Simulation summary

Al-site Zr at the symmetric tilt grain boundary with (112) boundary plane and [1$\bar{1}$0] tilt axis in θ-CuAl$_2$, A = 0.83 nm² per solute | PBEsol (remark: not checked against measurements; the fracture surfaces are metastable) | Rice-Wang strengthening energy per solute atom (positive = strengthening, negative = embrittling), solute in its most stable site on either fracture surface 0.30 eV
P incorporated on an interfacial Ru lattice site in a commensurate RuAl(110)/Ti(0001) heterostructure, interfacial solute density of one atom per 1.26 nm², 10:18 surface cells in coincidence at 5.3°, titanium layer strained by -2.2% and -4.2% | PBEsol (remark: the same calculation in r2SCAN missed its lab check; an idealized interface, with no sites tried inside the Ti; the conductor would break within itself first) | solute-induced change in the work of separation per solute atom in the Rice-Wang model, solute on the Ti side after fracture (negative = embrittling) -2.00 eV
Mn_Co substitutional defect at the Σ5 (310)[001] symmetric tilt GB in CoSi$_2$ (fluorite), A = 0.89 nm² per solute | RPBE (remark: not checked against measurements; the host has moments that may be an artifact; the fracture surfaces are metastable) | Rice-Wang strengthening energy per solute atom (positive = strengthening, negative = embrittling), solute in its most stable site on either fracture surface -0.37 eV
F at the (11-23)[1-100] symmetric tilt grain boundary in hcp Ru, one solute atom per 0.83 nm² | PBEsol (remark: only its sign in r2SCAN was checked against measurements) | Rice-Wang strengthening energy per solute atom (positive = strengthening, negative = embrittling), solute in its most stable site on either fracture surface -3.80 eV
Mg at the coincidence interface of W(001) with TiN(001), one solute atom per 0.80 nm², matched at 8:9 surface cells, rotated by 45°, TiN strained by -0.2% and -0.2% | RPBE (remark: the same calculation in r2SCAN missed its lab check; an idealized interface, with no sites tried inside the TiN) | solute-induced change in the work of separation per solute atom in the Rice-Wang model, solute on the W side after fracture (negative = embrittling) -1.66 eV